Simulation summary

Compound & Symmetry & System & Method & Remark & Isotropic ⁵⁵Mn hyperfine coupling a [MHz] & Axial ⁵⁵Mn hyperfine coupling b (A∥ = a + 2b) [MHz] \\
\hline
monoclinic ZrO$_2$ & - & manganese atom occupying a zirconium lattice site, charge +1, spin 2, about C1 symmetry, nucleus: Mn with 6 O at 1.83 to 2.05 Å, part of the defect and with the most spin & r2SCAN on HSE06 geometries & transition-metal guests' couplings missed their lab check; the orbital term is left out, and may be large & -86.3 & 5.18 \\
3C-SiC & No. 216 & manganese atom occupying a silicon lattice site, 3C polytype, charge 0, spin 3/2, about Cs symmetry, nucleus: Mn with 4 C at 1.97 to 1.99 Å, part of the defect and with the most spin & DD-PBE0 on HSE06 geometries & transition-metal guests' couplings missed their lab check; the orbital term is left out, and may be large & -67.7 & 27.0 \\
wurtzite GaN & P63mc & As on N's site next to Mn on Ga's site, charge 0, spin 2, about C3v symmetry, nucleus: Mn with 3 N at 1.99 to 2.00 Å and 1 As at 2.31 Å, part of the defect and with the most spin & HSE06 hybrid DFT & transition-metal guests' couplings missed their lab check; the orbital term is left out, and may be large & -86.8 & -25.2 \\
diamond-cubic Ge & - & manganese interstitial, at the measured lattice, charge +2, spin 5/2, about Td symmetry, nucleus: Mn with 10 Ge at 2.57 to 2.88 Å, part of the defect and with the most spin & PBEsol on HSE06 geometries & transition-metal guests' couplings missed their lab check; the orbital term is left out, and may be large & -67.5 & 0.00 \\